{"compound": "Ru(0001) (clean surface)", "system": "F atom (bonded to 3 Ru of the surface) of reacted SF4 (split into F3S (on Ru) and F (on Ru)), adsorbed at an areal density of 0.99/nm²", "method": "r²SCAN+rVV10", "remark": "other products may be lower", "shortest bond length F-Ru (to the surface) [Å]": 2.22, "longest bond length F-Ru (to the surface) [Å]": 2.25, "height above the adsorbate-free surface's top heavy atom [Å]": 1.6}